Calculated properties

tetragonal In$_{2}$PAs [#115]; MACE-MPA-0+D3(BJ) (machine-learned potential); lowest optical-branch frequency at the BZ center (negative for an imaginary mode): 61.74 cm^-1
Cd2SeTe [P3m1]; PBE0; computed E$_{g}$ (direct): 1.567 eV
chalcopyrite magnesium silicon diphosphide [#122]; SevenNet-0 (machine-learned potential); single-crystal elastic constant C44: 32.92 GPa; ν$_{H}$: 0.339; polycrystalline longitudinal elastic wave velocity v$_{l}$: 6.823 km s⁻¹; transverse acoustic velocity v$_{T}$ in polycrystalline form: 3.371 km s⁻¹; Debye temperature Θ$_{D}$ from the average sound velocity: 407.1 K
trigonal WHfS$_{3}$Te [#156]; MS2; electronic DOS in a window of about ±0.2 eV centered on the Fermi energy: 0.415 states/eV per atom
diamond (carbon), under biaxial strain of +1.2% in the (001) plane; PBE; lowest optical-branch frequency at the BZ center (negative for an imaginary mode): 1278 cm^-1
orthorhombic Zr$_{2}$TaNbN$_{4}$ [#25], under biaxial strain of +1% in the (001) plane; PET-MAD-S 1.6 (machine-learned potential); strain energy: 3.864 meV/atom; avg. in-plane stress (+ = tension): 5.402 GPa
triclinic Bi$_{3}$As$_{5}$O$_{12}$ [#1]; PBE+D3(BJ) (remark: doubtful); a-axis length: 4.559 Å; length of lattice vector b: 5.277 Å; c lattice constant: 13.65 Å
NbMoN2 [P-6m2], at 10 GPa; PBEsol; relative volume change: -2.683 %